## HCl-modified H:Si(100)-(2×1) (2.5 added HCl/nm², originally one H per dimer atom), recoil ejection of H from the surface, kick along the outward normal to the H atom, which has 1 H-Si bond to the surface and lies 0.32 Å below the highest atom, 1.18 nm² cell at 0 K
DFT (r2SCAN) results
hydrogen–silicon bond length to the surface before the kick: 1.48 angstrom
net atomic charge from Bader analysis of the H atom about to be kicked: -0.60 e